| formula | symmetry | case | theory | result |
|---|---|---|---|---|
| Co3Ir | P2/c | - | r2SCAN | B0 240 GPa |
| ScTi5N4 | P-1 | - | PBEsol | E_form -1.7 eV atom⁻¹ |
| Li3Hf2ZrIr3Si3 | P3m1 | - | r2SCAN | modulus of elasticity in shear 82 GPa; Young modulus 213 GPa |
| LiGdSn | P6_3mc | (11-22) slab | r2SCAN | specific surface energy 1.0 J m⁻² |